crystal  space group  system  theory  remark  surface energy [J/m²]  experiment
TiCuAl2  P4/mmm  (110) surface, 8.1 Å film  PBE  doubtful: it includes the strain energy of another functional's geometry  1.36  -
PbSnS2  R-3m  (11-20) surface, 4.2 Å film  PBE  -  0.12  -
C40 TaGe2  -  (0001) surface, 4.5 Å film  PBE  doubtful: it includes the strain energy of another functional's geometry  1.57  -
gamma-LiAlO2  -  (001) surface, 7.8 Å film  PW91  doubtful: it includes the strain energy of another functional's geometry  1.62  -
ordered Cd0.5Hg0.5S  P3m1  (11-20) surface, 8.3 Å film  PET-MAD-S 1.6 (machine-learned potential)  -  0.31  -
Ga3AsSb2  Imm2  (010) surface, 19.3 Å film  LDA  doubtful: it includes the strain energy of another functional's geometry  0.65  -
InGaAlP3  Imm2  (010) surface, 8.0 Å film  PBEsol  doubtful: it includes the strain energy of another functional's geometry  0.82  -
beta-Si3N4  P6_3/m  (0001) surface, 7.3 Å film  PET-OMat-S (machine-learned potential)  -  2.73  Si3N4 (phase not stated): mean surface energy = 1.8 J/m² (clean powder surface)
rock-salt PbS  -  (110) surface, 12.5 Å film  LDA  -  0.50  -
BiSc2N3  Immm  (010) surface, 9.6 Å film  PBE  -  0.34  -
Hg2P3Cl  C2/c  (001) surface, 15.0 Å film  PBE  doubtful: it includes the strain energy of another functional's geometry  0.61  -
TiSi  Cmmm  (010) surface, 6.2 Å film  r²SCAN  -  1.15  -
alpha-V2O5  -  (010) surface, 11.6 Å film  PBEsol  -  0.69  -
CSi2  C2/m  (010) surface, 4.8 Å film  non-SCC DFTB (tight binding)  -  1.69  -
Sb2O3  Pccn  (001) surface, 10.8 Å film  MACE-MPA-0 (machine-learned potential)  -  0.61  -
ordered Ta0.5Nb0.5N  P-3m1  (10-10) surface, 10.0 Å film  PET-OMAD-S (machine-learned potential)  -  1.97  -